DFT results

compound, symmetry, system, method, theoretical bandgap energy [eV]
Na₄O₅Te, P1̄, -, r2SCAN meta-GGA, 2.90
CsIn₅S₈, C2/m, -, HSE06 hybrid DFT, 2.37
BaLu₂Se₄, Pnma, -, HSE06 hybrid DFT, 2.13
Ge₁₁N₁₆Sn, Pm, -, r2SCANh, 3.29
GaLi₃Mg₄, R3̄m, -, r2SCAN meta-GGA, 0.00
BaGaN, Cmcm, -, HSE06 hybrid DFT, 0.00
pyrochlore yttrium pyrogermanate, -, -, G0W0 with spin-orbit coupling, 5.84
As₄CdIn₄Se, R3m, start: HSE06, GW (G0W0@HSE06), 0.51